Calculated properties

At the HSE06 hybrid DFT level, La3Cu3Sb4 (space group I-43d) (6 GPa) shows an optical absorption threshold at 10 per micron of 1.376 eV, a 589 nm reflectivity of 55.59 %, a RI at 589 nm of 4.708, an extinction coefficient κ (λ = 589 nm) of 3.135, a RI at 193 nm of 1.440 and an extinction coefficient κ (λ = 193 nm) of 2.507.
According to r²SCAN+D3(BJ)-ATM, Ti4SnSiC2 (space group P-6m2) (uniaxial [11-20] strain of +0.5%) has an atomic volume of 14 Å³ per atom.
According to DFT (PBEsol), Pt2NiAl3 (space group Fmmm) has a 589 nm reflectivity of 63.14 %, a RI at 589 nm of 2.626, an extinction coefficient κ (λ = 589 nm) of 3.918, a RI at 193 nm of 1.070 and an extinction coefficient κ (λ = 193 nm) of 1.874.
At the SevenNet-l3i5+D3(BJ) (machine-learned potential) level, ScLuAl2O6 (space group P-3m1) shows a bulk elastic modulus of 195 GPa.
According to PET-OMat-S (machine-learned potential), TiReAs2 (space group Pmc21) has a bulk elastic modulus of 147 GPa.
According to HSE06 hybrid DFT, Ti2CrRuN4 (space group P-6m2) has a computed band gap Eg of 0.0 eV.
According to DFT (PBEsol), Mn7Sn (space group I4/mmm) (remark: not the ground state; doubtful) has a formation energy of 0.1 eV per atom.
According to DFT (PBEsol), InGa4P2As3 (space group Imm2) (-3% biaxial strain in the (001) plane) has a harmonic mean of the directional hole effective masses of 0.115 m_0, a strain energy per atom of 15.76 meV per atom and a mean in-plane stress (negative in compression) of -3.772 GPa.